Within r2SCAN-D4//ωB97X-D3(BJ), the gas-phase dissociative ionization e⁻ + ZrOI2 → ZrOI⁺ + I + 2 e⁻ (remark: not checked against measurements; includes a large, rough spin-orbit shift) is found to have a thermochemical onset at 0 K of 10.68 eV.
Within CCSD(T)//ωB97X-D3(BJ), the gas-phase reaction e + InHBr → InH + Br⁺ + 2e (remark: not checked against measurements) is found to have a thermochemical onset at 0 K of 13.78 eV.
the gas-phase ion-pair formation e⁻ + TiF4(py) → TiF3(py)⁺ + F⁻ + e⁻ (py: pyridine) was studied in B2GP-PLYP-D3(BJ)//ωB97X-D3(BJ) (remark: not checked against measurements), where its thermochemical onset at 0 K equals 8.54 eV.
the gas-phase dissociative electron attachment e⁻ + SiH(NMe2) → Si(NMe2)⁻ + H was studied in ωB97M-V//ωB97X-D3(BJ) (remark: not checked against measurements; a ground state's spin is unsure), where its thermochemical onset at 0 K equals 3.21 eV.
the reaction GaOI(g) + e⁻ → GaI(g) + O⁻(g) was studied in CCSD(T)//ωB97X-D3(BJ) (remark: not checked against measurements), where its thermochemical onset at 0 K equals 1.95 eV.
Within B2GP-PLYP-D3(BJ)//ωB97X-D3(BJ), the gas-phase ion-pair formation e⁻ + Zn(allyl)Cl → Zn(allyl)⁺ + Cl⁻ + e⁻ (remark: not checked against measurements) is found to have a thermochemical onset at 0 K of 7.87 eV.
Within r2SCAN-D4//ωB97X-D3(BJ), the formation of the AsOI⁺/I⁻ ion pair in electron collisions with free AsOI2 molecules (remark: not checked against measurements) is found to have a thermochemical onset at 0 K of 7.23 eV.
the gas-phase dissociative electron attachment e⁻ + SiH2Me → SiH2⁻ + CH3 was studied in r2SCAN-D4//ωB97X-D3(BJ) (remark: not checked against measurements), where its thermochemical onset at 0 K equals 1.54 eV.
the gas-phase ion-pair formation e⁻ + MoHCl3 → MoCl3⁺ + H⁻ + e⁻ was studied in B2GP-PLYP-D3(BJ)//ωB97X-D3(BJ) (remark: not checked against measurements), where its thermochemical onset at 0 K equals 10.73 eV.
the gas-phase dissociative electron attachment e⁻ + Ru(allyl)Br(CO)3 → Ru(allyl)(CO)3⁻ + Br was studied in PBE0-D3(BJ)//ωB97X-D3(BJ) (remark: not checked against measurements), where its thermochemical onset at 0 K equals 0.93 eV.
the gas-phase dissociative electron attachment e⁻ + ZrCl(OMe)2 → ZrCl(OMe)⁻ + OCH3 was studied in r2SCAN-D4//ωB97X-D3(BJ) (remark: not checked against measurements), where its thermochemical onset at 0 K equals 4.25 eV.
Within PBE0-D3(BJ)//ωB97X-D3(BJ), loss of neutral OH on electron ionization of gas-phase Sb(OH) to leave Sb⁺ and 2 free electrons (remark: not checked against measurements; an atom's spin-orbit lowering may be too small) is found to have a thermochemical onset at 0 K of 11.73 eV.